First-principles data

Q: What does PBEsol give for a neutral Te vacancy in a sheet of TiSTe (under +3% of biaxial strain in its plane, 36-atom cell)?
A: The vertical height h between the lowest and highest atoms is 3.184 Å, the average nearest-neighbor outward relaxation at the defect site is 0.301 Å and the largest atomic shift in the host crystal is 0.321 Å.

Task: estimate the PBE+D4 result for a (110)-oriented surface of LaCu2In (Fm-3m, no. 225) (4.8 Å film).
Answer: density of states N(E) averaged over approximately EF ± 0.2 eV 0.674 states/eV per atom